Task: estimate the r2SCAN result for tetragonal AgBa5Pt2 (space group I4/mcm, No. 140).
Answer: EFG V_zz (Pt) -12.5 ×10²¹ V/m² and Pt-site field-gradient asymmetry parameter 0.42

Task: estimate the r2SCAN result for tetragonal FeZr2 (space group I4/mcm, No. 140).
Answer: Curie–Weiss temperature 302 K

Q: What does r2SCAN with HSE06 band edges give for vanadium on the Zn site in rhombohedral GaInO4Zn (space group R3m, No. 160) (remark: further charges may be stable)?
A: The classical NMP hole-capture barrier (initial charge state +2) is 0.18 eV and the free-to-bound emission peak (radiative hole capture, initial q = +2) is 0.88 eV.

Q: What does r2SCAN give for monoclinic CuIrNi4 (space group C2/m, No. 12)?
A: The EFG V_zz (Ir) is -1.83 ×10²¹ V/m², the Ir-site field-gradient asymmetry parameter is 0.67, the abs(C_Q) for Ir is 36.2 MHz, the highest Ir NQR frequency is 19.4 MHz and the Cu-site field-gradient asymmetry parameter is 0.06.

Q: What does r2SCAN give for tetragonal AuNa3O3 (space group P42/mnm, No. 136)?
A: The EFG V_zz (Au) is 21.7 ×10²¹ V/m², the Au-site field-gradient asymmetry parameter is 0.29, the abs(C_Q) for Au is 287 MHz and the highest Au NQR frequency is 146 MHz.

Task: estimate the r2SCAN result for monoclinic C2LuO6Tl (space group C2/c, No. 15).
Answer: r.m.s. amplitude of vibration of carbon parallel to the a axis at 298 K 0.102 Å, root-mean-square displacement of carbon atoms along b at 298 K 0.093 Å, rms thermal displacement of C atoms parallel to c at 298 K 0.115 Å, r.m.s. amplitude of vibration of oxygen parallel to the a axis at 298 K 0.136 Å, root-mean-square displacement of oxygen atoms along b at 298 K 0.125 Å and rms thermal displacement of O atoms parallel to c at 298 K 0.156 Å

Q: What does HSE06 give for the (Hf_Al + N_O) complex in rhombohedral AlLaO3 (space group R-3c, No. 167) (remark: Hf_Al–N_O(+4) has rearranged away from the named sites; Hf_Al–N_O(+4) may not be converged)?
A: The metastable (3+/4+) thermodynamic transition level above the valence band edge is 1.13 eV and the metastable (3+/4+) thermodynamic transition level below the conduction band edge is 4.33 eV.

Q: What does G0W0@r2SCAN give for Ag7AsS6 (space group P213) (on the r2SCAN structure)?
A: The computed smallest direct gap is 1.68 eV.